First-principles data

PET-OMat-S (machine-learned potential) gives the In_Ga× defect in As3 Ga2 In4 P3 (P4̄m2) (24-atom simulation cell, with respect to the elemental phases) a defect formation energy of 0.22 eV. r²SCAN gives Co1 Ir1 Si4 (P4/mmm) a cell length a of 3.802 Å and a lattice parameter c of 5.725 Å. mBEEF gives an isolated sheet of Sb1 Sc1 Se2 Te1 (Cm) (1-layer-thick film) (remark: doubtful) an ionisation energy of 5.42 eV. SCAN0 gives the V_Si× defect in Ge2 O8 Si1 Sn1 (P2/m) (48-site supercell) (remark: doubtful) a calculated maximum gap around the Fermi energy of 3.290 eV. HSE12 gives Ag2 F8 In1 Ni1 (P2/m) a largest on-site spin moment of 1.707 Bohr magnetons. r²SCAN gives the (110) surface of Ti4MoCo3 (P4/mmm) (8.5 Å film) a ⟨d_NN⟩ of 2.470 Å, a film thickness t from the outermost nuclear positions of 6.730 Å and a minimum atomic pair distance r_min of 2.345 Å. r²SCAN gives As1 Fe4 O11 P1 (P1) (remark: not the ground state) a largest on-site spin moment of 4.185 Bohr magnetons and an enthalpy of mixing ΔH_mix from the P1̄ end members Fe₄As₂O₁₁ and Fe₄P₂O₁₁ of 4.357 meV atom⁻¹. r²SCAN predicts that the Co_Mn× defect in Ca3 Co1 Mn1 O6 (R3̄c) (44-atom simulation cell, with respect to the elemental phases) (remark: doubtful: the run may have ended in a false, metastable or unconverged electronic or spin state) has a defect formation energy of 2.24 eV.